{"compound": "a-InGaZnO₄ obtained at a quenching rate of 3 K ps⁻¹", "system": "O atom (neighbours In at 2.06 Å (which has 5 O), Zn at 2.07 Å (5 O), In at 2.19 Å (6 O), In at 2.55 Å (6 O)), non-defective cell, melt-quench realization 6, spectrum broadened by 1 eV, photon energies calibrated using the experimental ZnO peak", "method": "r2SCAN with a full core hole", "remark": "such values missed their lab check; a learned potential made the glass", "leading-edge position of the O K-edge XAS at σ_abs = 0.25 Mb [eV]": 531.44, "E_centroid (O K-edge XAS, 528–548 eV) [eV]": 538.23, "energy of the 1st of 4 peaks in the oxygen K-edge X-ray absorption spectrum [eV]": 534.4, "position of the 2nd of 4 oxygen K-edge absorption peaks [eV]": 536.8, "energy of the 3rd of 4 absorption maxima at the oxygen K edge [eV]": 543.0, "4th peak energy in O K-XANES (of 4 peaks) [eV]": 544.7}